Simulation summary

According to transition-state theory on rev-vdW-DF2 with r²SCAN+rVV10's prefactor, a single B atom adsorbed on clean orthorhombic NiSi(010) (Pnma axes, b shortest) (remark: the same calculation in r2SCAN+rVV10 missed its lab check on barriers; a lower route may have been missed; it lies within the top layers, so is no ordinary adatom; probably depends on the cell's size; the thin slab distorts; the surface is metastable, as it has a lower form) has an adatom hop rate per path along the easy diffusion direction at 25 °C of 18 s⁻¹, an adatom hop rate per path along the easy diffusion direction at 100 °C of 4300 s⁻¹, an adatom hop rate per path along the easy diffusion direction at 250 °C of 2.2e+06 s⁻¹ and an adatom hop rate per path along the easy diffusion direction at 400 °C of 6.8e+07 s⁻¹.